Formula & Space group & Case & Theory & Remark & ²⁵Mg isotropic hyperfine coupling constant [MHz] & ²⁵Mg axial hyperfine parameter b (A∥ = a + 2b) [MHz] \\
\hline
MgO & Fm3̄m & (V_O–B_Mg) defect complex, charge 0, spin 1/2, about Cs symmetry, nucleus: Mg with 5 O at 2.05 to 2.13 Å and 1 B at 2.48 Å, 2.48 Å from the atom with the most spin, mean of 2 alike & HSE06 & the isotropic part lacks core polarization & -9.31 & -0.91 \\